Simulation summary

Crystal	Space group	Functional	Volume per atom [A^3/atom]
Ba6Mo5O23B	P-1	r2SCANh	16.9
ordered AlGe0.5Si0.5S3	Cc	r2SCAN+rVV10	23.2
Ga2InSe3	P-31m	vdW-DF3-opt2	26.6
Al7Ni2Mn7	Pmmm	r2SCAN	12.9
GaRa3N3	Cmce	r2SCAN	21.9
Tl2Zn3S4	Ibam	r2SCAN	23.0
GaZn2Mg9Se12	Cm	HSEsol	25.2
Sn2In3Cu3Pt2Hf5	P6_3mc	r2SCAN+rVV10	19.0